Compound	Case	Method	Remark	Result
the reaction Al(Me-amd)(CH3)* → Al(Me-amd)* + CH3* on Co(0001)	Me-amd: N,N'-dimethylacetamidinate	rev-vdW-DF2	-	Al-C distance in the transition state (breaking bond) 2.53 Å; magnitude of the transition state's imaginary frequency (rigid slab) 127 cm-1; net Bader charge on the adsorbate in the transition state 0.06 e; zero-point correction to the forward barrier -0.08 eV
SiCl₄ + SiH(CH₃)₃ → SiHCl₃ + SiCl(CH₃)₃ (gas-phase ligand exchange)	-	PW6B95-D3(BJ)//ωB97X-D3(BJ)	not checked against measurements	activation enthalpy at 298 K (from separated reactants, singlet path) 156.0 kJ/mol
amorphous indium-zinc oxide (5:1 In:Zn)	O atom (neighbours In at 2.17 Å (which has 5 O), In at 2.19 Å (6 O), In at 2.26 Å (5 O), In at 2.28 Å (5 O)), pristine, quenched model 1	r²SCAN	not checked against measurements; a learned potential made the glass	initial-state O 1s binding-energy shift (relative to its element's mean in the defect-free film) 0.43 eV
pair of neutral Cl and Mo atoms in vacuum	lowest-energy state found, separate α and β spatial orbitals	scalar-relativistic r2SCAN	-	expectation value of S² (0.25 Å apart) 3.83; expectation value of S² (0.3 Å apart) 3.76; expectation value of S² (0.35 Å apart) 3.76; expectation value of S² (0.4 Å apart) 3.75; expectation value of S² (0.45 Å apart) 3.75; expectation value of S² (0.5 Å apart) 3.75
a free-standing (112) film of 8 cation layers cut from tetragonal (P42/nmc) HfO2	indexed on a 3.6 × 3.6 × 5.2 Å cell, 1×2 cell, bare	LDA on r2SCAN+rVV10 geometries	not checked against measurements	energy of the crystal that it was cut from relative to the bulk monoclinic (P21/c) phase 114.6 meV per cation
Y-substituted AlN in the layered hexagonal phase, kept flat, with Y at 8.33% cation-site occupancy	fully relaxed, single Al₄₄Y₄N₄₈ SQS	r2SCAN+rVV10	the same calculation in HSE06 missed its lab check	computed band gap (counting any defect levels) 3.35 eV
a-InGaZnO₄ cooled at a rate of 3 × 10¹² K/s	Zn atom (bonded to 4 O at 1.90 to 2.05 Å), pristine, quenched model 1	r²SCAN	such values missed their lab check; a learned potential made the glass	quadrupole coupling C_Q of ⁶⁷Zn 27.3 MHz; field-gradient asymmetry η 0.89
gas-phase reaction CH2CHNH2 → CH2CHNH + H	-	ωB97M(2)//PBE0-D3(BJ)	-	reaction enthalpy at 298 K 373.0 kJ/mol
the gas-phase reaction SiMe2(OH)2 → SiMe(OH)2 + Me	-	ωB97M-V//PBE0-D3(BJ)	-	bond dissociation enthalpy at 298 K 405.9 kJ/mol; Gibbs energy of reaction at 298 K and 1 bar 355 kJ/mol; Gibbs energy of reaction at 500 K and 1 bar 319 kJ/mol; Gibbs energy of reaction at 700 K and 1 bar 285 kJ/mol
clean Si-Co-Si trilayer-terminated CoSi₂(111)	Cl atom (in Cl3Ge; bonded to Ge; one of 2 alike) of reacted GeCl4 (split into Cl3Ge (on Co and Si) and Cl (on Co and Si)), 0.91 nm⁻² coverage	r2SCAN+rVV10	other products may be lower	bond length Cl-Ge 2.16 Å; height above the adsorbate-free surface's top heavy atom 3.1 Å
zircon-type ZrSiO₄	H–H defect pair (Hᵢ–Hᵢ), charge 0, atom: Zr with 8 O at 2.14 to 2.28 Å and 2 H at 2.22 Å, 2.2 Å from the defect	PBEsol ΔSCF on r2SCAN geometries	such values missed their lab check, which had only other elements	core-level Zr 3d binding-energy shift (relative to the perfect crystal) 0.12 eV
wurtzite ZnO doped with 25% Mg on the cation sites, with the dopants aligned in continuous columns along the c axis	Zn₃₆Mg₁₂O₄₈ supercell, zero stress	r2SCAN+rVV10	-	density 5.041 g/cm³; effective polar phonon frequency (perpendicular to c) 433 cm-1; effective polar phonon frequency (along c) 402 cm-1